According to PBEsol (partly with r2SCAN force constants) + T-matrix and Boltzmann transport, P substituting for In (PIn) in cubic In₂O₃ (In site with C2 symmetry, charge state +2, free-carrier scattering neglected, defect concentration 1 × 10²⁰ cm⁻³) (remark: the same calculation in r2SCAN missed its lab check on dopants that give free carriers; the defect's scattering is probably a little low) has a lattice thermal conductivity κ_L at 200 K of 11.2 W/mK, a lattice thermal conductivity κ_L at 400 K of 6.42 W/mK and a lattice thermal conductivity κ_L at 600 K of 4.74 W/mK. According to ωB97M(2)//PBE0-D3(BJ), the gas-phase reaction SnH3(iBu) → SnH2 + isobutane (remark: not checked against measurements) has a ΔH(298 K) of reaction of 57.1 kJ mol⁻¹. According to LAK on r2SCAN geometries, an In atom (neighbours O at 2.07, 2.08, 2.12, 2.17 and 2.22 Å; nearest metal Ga at 2.84 Å; 5.06 Å from the defect) at an O vacancy (charge +1; the missing O was bonded to 1 In and 2 Ga; nearest metals In at 1.7 Å, Ga at 1.8 Å, Ga at 2.3 Å, Ga at 3.2 Å and Ga at 3.6 Å) in amorphous InGaZnO4 of low density (4.75 g/cm³) (remark: a learned potential made the glass; this form is never the stable one in HSE06) has a s-orbital spin population in the atom's PAW sphere of 0.010 electrons, a p-orbital spin population in the atom's PAW sphere of 0.006 electrons and a local d spin magnetization in the PAW sphere of 0.001 electrons. According to r2SCAN on r2SCAN+rVV10 geometries, a surface Si atom (bonded to Cl and 2 Si, and to C of the adsorbate; 1.8 Å below the adsorbate-free surface's top heavy atom) beside reacted MeCHO (inserted into a surface Si-Si bond) on chlorine-passivated Si(100)-2×1 surface with a single Cl on every dimer atom (0.85 nm⁻² coverage) (remark: other products may be lower) has a ground-state Bader charge of Si of 1.39 e and a final-state Bader charge of Si, including the core-hole charge of 0.21 e. According to r2SCAN meta-GGA, N occupying one O site in a stack of orthorhombic-phase Hf₀.₅Zr₀.₅O₂ between (111)-oriented TiN electrodes (in orthorhombic Hf₀.₅Zr₀.₅O₂, 8.8 Å from the outermost electrode plane at interface 2, site coordinated by 2 Hf and 1 Zr, 6.3×10¹³ cm⁻²) (remark: one site in one model) has a Bader charge transfer from defect to electrode, in electrons gained by the electrode of 0.00, a nitrogen Bader charge of -1.70 e and a nearest-neighbor distance of the N atom, to Hf of 2.03 Å. At the r2SCAN+rVV10 level, the reaction MoOCl3* + H2 → MoHCl3(OH)* on methylated amorphous SiO2 (a model of SiOCH), with 2.8 Si-CH3 and 1.4 OH per nm², carrying the product of O-H* + MoOCl4 → O-MoOCl3* + HCl (1.45 nm² cell) (remark: one patch of a glass that a learned potential made; the reference surface relaxed to a lower form; the slab may have a lower form) shows a Bader net atomic charge of the reacting Mo at the saddle point of 2.47 e and a Bader net atomic charge of the reacting O at the saddle point of -0.85 e. At the DD-r2SCAN level, a H interstitial defect (Hᵢ) in diamond-cubic Ge (space group Fd3̄m, No. 227) (net magnetization 0 μB (q = +1), 1 μB (q = 0)) (remark: one charge is never the lowest (negative U); depends on the cell's size; such barriers missed their lab check, and real ones can be far lower) shows an activation barrier for capture of an electron at charge +1, Marcus model of 0.17 eV. According to r2SCAN+rVV10 with HSE06 band edges, As substituting for S (AsS) in greenockite (CdS) (each chemical potential set to the energy per atom of the pure element) (remark: not checked against measurements) has a defect formation enthalpy with the Fermi energy at midgap of 2.52 eV and a defect charge state q (E_F at midgap) of -1 e. According to TASK on r2SCAN+rVV10 geometries, 2H-WS₂:V (P63/mmc, 12.5% W-site substitution, [V] = 2.3×10²¹ cm⁻³) (bulk layered material, ordered neutral dopants, lattice constants fixed at pristine r2SCAN+rVV10 values, SOC neglected) (remark: not checked against measurements) has a V share of the CB edge of 23 % and a difference in conduction band edge energy between spin channels (minority minus majority) of 0.022 eV. According to r2SCAN+rVV10, TiCl4 adsorbed on a full inhibitor layer of acetylacetone (enol) (bound by Hacac → C5H7O2* + ½ H2; 3.4 per nm²) on clean TiN (100) facet (slab cell with a surface area of 1.78 nm²) (remark: the adsorbed precursor is ionized, so this holds only at about one per cell) has a minimum interatomic distance between Cl of the adsorbed molecule and H of the inhibitor layer of 2.71 Å, a h(Ti) of the precursor above the uppermost heavy atom of the unperturbed layer of 3.3 Å and a Bader net charge of the adsorbate of -0.59 e. According to r2SCAN+rVV10, one In atom on defect-free freestanding single-layer 1H-MoS₂ (adsorption minimum, periodically repeated 81-atom sheet) (remark: the spin state depends on the k-mesh) has a highest occupied level relative to vacuum on the atom side of -4.02 eV and an energy of the lowest unoccupied state referenced to the atom-side vacuum level of -3.94 eV. At the LAK + Landauer transport level, the Σ25 (710)[001] symmetric tilt grain boundary in bcc Ta (remark: the same calculation in r2SCAN missed its lab check) shows an area-specific resistance of 0.490 fΩ m², a ⟨R⟩, average electron reflection probability of 45.3 % and a G/A (Landauer) of 0.9257 ×10¹⁵ S/m².